Calculated properties

Calculations on a surface Ir atom (bonded to 9 Ir, and to N of the adsorbate; 0.1 Å above the adsorbate-free surface's top heavy atom; one of 3 alike) beside the adsorbed product of the step Ti(NMe2)3* → Ti(NMe2)2* + NMe2* (earlier: Ti(NMe2)4 dissociates at its bond to NMe2) on bare Ir(111) slab (at a coverage of 0.98/nm²) with PBEsol ΔSCF on r2SCAN+rVV10 geometries (remark: its lab check passed, but had no case like this; the product may have lower forms) yield a binding energy of the Ir 4f7/2 photoemission line (zero at the Fermi level, calibrated using one measured line) of 60.71 eV and a XPS chemical shift of Ir 4f7/2 from the substrate component of -0.10 eV.